## 2H-cadmium(II) iodide [P-3m1], isolated sheet, number of layers: 1
PBEsol+D3(BJ) results
mean electron mass: 0.44 electron masses

## BrCa2Cl5Cs2 [I4/mmm]
DFT-PBE results
mean electron mass: 0.39 electron masses

## Cl3KNa2 [Immm]
DFT-PBEsol results
mean electron mass: 0.41 electron masses

## AlGaIn2S6 [R3]
DFT-PBEsol results
mean electron mass: 0.11 electron masses

## Cd4S2SeTe [I-42m]
DFT (LDA) results
mean electron mass: 0.07 electron masses

## orthorhombic germanium(II) sulfide
GLLB-SC results
remark: doubtful
mean electron mass: 0.34 electron masses

## ReS3TeV [Pmn2_1]
SCAN results
mean electron mass: 0.51 electron masses

## Pb3S2Se [C2/m]
PW91 results
remark: doubtful
mean electron mass: 0.14 electron masses